{"formula": "CoNi3Si8", "sg": "Pmmm, No. 47", "case": "Zn substitutional on Ni (Zn_Ni) (site 2 of 2), 1 in 6", "xc": "MACE-MPA-0 (machine-learned potential)", "substitution energy [eV]": 3.14}
{"formula": "MoSeTe", "sg": "P-6m2, No. 187", "case": "P substitutional on Se (P_Se), 1 in 8", "xc": "LDA", "remark": "doubtful: it includes the strain energy of another functional's geometry", "substitution energy [eV]": 0.97}